Simulation summary

1. Sc2MnNiAu8 (space group I4/mmm): optB86b-vdW+SOC magnetic moment per atom 0.32 Bohr magnetons per atom
2. CdAlGaSe3Te (space group P1): SOGGA11-X calculated bandgap 4.16 eV
3. K4SnGeSe2Te2 (space group Pm): PET-OMat-S+D3(BJ) (machine-learned potential) bulk modulus B 16 GPa
4. HfAl5 (space group Cmmm), +2% [001] uniaxial strain, lateral dimensions fixed: HSE calculated bandgap 0.00 eV